DFT results

Within CCSD(T)//ωB97X-D3(BJ), the Cl⁻ + Cu(NH₃)⁺ ion-pair channel of gas-phase CuCl(NH₃) under electron impact (remark: not checked against measurements) is found to have a thermochemical threshold energy at 0 K of 7.27 eV. CO-covered Rh(111) (1.01 nm² cell) was studied in optB88-vdW//rev-vdW-DF2 (remark: lies above a mixture of thinner and denser layers in rev-vdW-DF2), where its mean adsorption energy per adsorbate (negative if bound) (13.9 per nm²) equals -1.53 eV. Within r2SCAN+rVV10//rev-vdW-DF2, SiO(a) → O(a) + Si(a) on the CoSi₂(111) surface terminated by Si (remark: not checked against measurements) is found to have a reaction energy (each species adsorbed separately) of 0.66 eV. Within transition-state theory on RPBE with r2SCAN+rVV10's prefactor, a single Ir adatom at an Sn-substituted A-type step of Ir(111), with every second edge atom replaced by Sn (remark: the same calculation in r2SCAN+rVV10 missed its lab check on barriers; the adatom is metastable, as it's lower once it enters or rearranges the surface; the added element's arrangement is assumed) is found to have a rate per path of hopping along the step's foot (25 °C) of 1.5e-06 s⁻¹, a rate per path of hopping along the step's foot (100 °C) of 0.0075 s⁻¹, a rate per path of hopping along the step's foot (250 °C) of 130 s⁻¹ and a rate per path of hopping along the step's foot (400 °C) of 28000 s⁻¹. Within LAK on r2SCAN geometries, an O atom (bonded to 1 In and 3 Zn; 3.73 Å from the defect) at interstitial H (charge -1; as a hydroxyl; nearest metals Zn at 2.3 Å, In at 2.4 Å, Zn at 2.4 Å, Zn at 2.5 Å and Zn at 2.8 Å) in amorphous InGaZnO₄ (a-InGaZnO₄) (remark: such values missed their lab check; a learned potential made the glass; it may ionize in a larger cell; metals trap two of the electrons, and in HSE06 such forms are almost never as stable as charge +1; includes a lasting rearrangement of the glass) is found to have a quadrupole coupling C_Q of ¹⁷O of 2.18 MHz. Within one-shot HSE06 on r2SCAN+rVV10 orbitals and geometries, a free-standing (001) slab of polar orthorhombic (Pca21) HfO₂ with 6 cation layers (polar axis c, 1×2 cell, with 3 × (F⁻ added on the positive face and O replaced by F on the negative face) per 52 Å² cell) (remark: not checked against measurements; it may have no barrier to the lower form; only metastable; the k-mesh can miss a band edge) is found to have an ionisation energy (polarization's positive face) of 8.38 eV, an ionisation energy (polarization's negative face) of 8.98 eV, an electron affinity (polarization's positive face) of 2.34 eV, an electron affinity (polarization's negative face) of 2.94 eV and a computed band gap (counting any surface states) of 6.0 eV. The 13 O atoms (those within 4 Å of the defect) at an O vacancy (charge +2; the missing O was bonded to 3 In and 1 Ga; nearest metals In at 2.1 Å, Ga at 2.1 Å, In at 2.4 Å, In at 2.7 Å and Ga at 3.1 Å) in amorphous In-Ga mixed oxide with a molar In-to-Ga ratio of 2:1 was studied in r2SCAN (remark: not checked against measurements; a learned potential made the glass; without the cell's charged background, about 0.2 eV higher per unit of positive charge), where its mean initial-state O 1s binding-energy shift (relative to the same atoms without the defect) equals 0.33 eV. The reaction SiMe(NMe2)3 → SiMe(NMe2)2* + NMe2* (SiMe(NMe2)3 = tris(dimethylamino)(methyl)silane) on bare Cu(111) (0.88 nm² cell) was studied in r2SCAN+rVV10 (remark: not checked against measurements), where its reaction energy (from the separated reactants to the adsorbed products, with the surface annealed) equals -0.68 eV. Within HSE06-D3//r2SCAN+rVV10, HF adsorbate on a clean wurtzite ZnO(101̄0) slab (coverage 0.75 per nm², reacted: split into F (on Zn) and H (on O), 1 F-H bond opened) (remark: not checked against measurements) is found to have a reactive adsorption energy from the gas (negative if exothermic) of -1.42 eV. Al(111) with subsurface interstitial F (2.0 F atoms/nm², most stable site up to 2.15 Å deep) was studied in rev-vdW-DF2 (remark: this method missed its lab check on pure metals), where its absorption energy (F taken from gaseous HF minus ½ H2, negative if exothermic) equals -0.01 eV. the gas-phase reaction Zr(NMe2)3(OiPr) → Zr(NMe2)3(OH) + propene was studied in transition-state theory on ωB97M(2)//PBE0-D3(BJ) (remark: not checked against measurements), where its log10 of the high-pressure rate constant in s⁻¹ (200 °C) equals -16.8, its log10 of the high-pressure rate constant in s⁻¹ (300 °C) equals -11.5 and its log10 of the high-pressure rate constant in s⁻¹ (400 °C) equals -7.7. Within scalar-relativistic PBE0, an isolated pair of neutral Mg and Ar atoms (lowest electronic state found, classical scattering by the repulsive part of the potential, by centre-of-mass energy) (remark: not checked against measurements) is found to have a momentum-transfer cross section (at 100 eV) of 3.11 Å², a momentum-transfer cross section (at 300 eV) of 1.56 Å², a momentum-transfer cross section (at 1000 eV) of 0.706 Å² and a momentum-transfer cross section (at 3000 eV) of 0.287 Å². Mo-decorated (213̄1) twin boundary in hcp Ru (one solute atom per 0.93 nm²) was studied in RPBE (remark: only its sign in r2SCAN was checked against measurements), where its Rice-Wang change in the work of separation per solute atom (negative if embrittling) (solute at its most stable site on either fracture surface) equals -0.06 eV. Within RPBE, interstitial nitrogen at the commensurate Ru(0001)/NiAl(110) interface (one solute atom per 0.93 nm², matched at 8:15 surface cells, rotated by 30°, Ru strained by -0.2% and -2.2%) (remark: the same calculation in r2SCAN missed its lab check; an idealized interface, with no sites tried inside the Ru; the conductor would break within itself first) is found to have a Rice-Wang change in the work of separation per solute atom (negative if embrittling) (solute on the Ru fracture surface) of -1.52 eV. Within r2SCAN, a Zn atom (bonded to 4 O; 3.47 Å from the defect) at interstitial H (charge -1; as H on metal; nearest metals Zn at 1.6 Å, Zn at 1.7 Å, Ga at 2.8 Å, Zn at 3.3 Å and Ga at 3.3 Å) in amorphous indium gallium zinc oxide with an atomic ratio of In:Ga:Zn = 2:1:2 (remark: such values missed their lab check; a learned potential made the glass; usually not the lowest form at this charge) is found to have a quadrupole coupling C_Q of ⁶⁷Zn of 22.1 MHz and a field-gradient asymmetry η of 0.23. the first intermediate in the aqueous cleavage of the Si-Si bond of Si(OH)F-Si on an edge of a ten-atom cage cut from silicon and capped with H, as on a (100) face (a cluster model of silicon) by HF2⁻ (3 further explicit waters, etchant at 1 mol/L, associative path; at this point: adduct) was studied in B3LYP-D4/C-PCM, where its Si-Si distance (bond to the leaving group) equals 2.357 Å.